First-principles data

With DFT-r2SCAN, we obtain for Bi<sub>2</sub>Li<sub>2</sub>SeS [#6] a ΔE<sub>mix</sub> vs. P21/m LiBiS and P21/m LiBiSe of 1.909 meV per atom. With DFT-HSE06, we obtain for Bi<sub>4</sub>Li<sub>4</sub>Se<sub>3</sub>S [#8] (remark: doubtful: it includes the strain energy of another functional's geometry) a ΔE<sub>mix</sub> vs. P21/m LiBiS and P21/m LiBiSe of 0.644 meV per atom.